Calculated properties

[r2SCAN+rVV10] strontium manganese carbide (SrMnC) in P4/nmm: out-of-plane distance between a layer's outermost nuclei = 5.31 angstrom, layer strain upon isolation from the bulk = -0.6 %, centre-to-centre layer separation in the crystal = 9.01 angstrom, closest interlayer contact distance = 4.40 angstrom
[HSE06] monoclinic hafnia in P21/c, Sc_{Hf}-Sn_{Hf} pair: metastable trap level Et − Ev (2+/+) = 0.23 eV, metastable trap depth Ec − Et (2+/+) = 5.45 eV, metastable trap level Et − Ev (+/0) = 0.15 eV, metastable trap depth Ec − Et (+/0) = 5.54 eV, metastable trap level Et − Ev (−/2−) = 4.91 eV, metastable trap depth Ec − Et (−/2−) = 0.77 eV
[r2SCAN+rVV10] cubic zinc telluride(1 1 0) slab, ZnTe-terminated, with ZnTe beneath: half the trace of the surface stress tensor (tensile positive) = 0.3 N/m
[r2SCAN] chalcopyrite ZGP(1 0 1) slab, terminated by half a layer of P, with Zn, P and Ge beneath: depth of empty surface states below the conduction band minimum = 0.44 eV, half the trace of the surface stress tensor (tensile positive) = 2.7 N/m
[r2SCAN with HSE06 band edges] niobium iron antimonide (NbFeSb) in F-43m, V_{Sb}: unpaired-electron count n_unp at a net charge of 0 = 1
[r2SCAN] diamond-cubic silicon, diffusion of interstitial Ge, q=0: migration barrier for 3D diffusion = 0.45 eV
[HSE06] 2H-MoS2 in P63/mmc, vacancy of Mo next to a vacancy of S (remark: v_Mo–v_S(-3) may not be converged; shallow levels aren't counted): most negative thermodynamically stable charge state = -3 e
[r2SCAN] SrRh2(P2O7)2(-1 1 2) slab in P-1, O-terminated, with half a layer of O and O beneath: depth of empty surface states below the conduction band minimum = 1.29 eV, half the trace of the surface stress tensor (tensile positive) = 2.3 N/m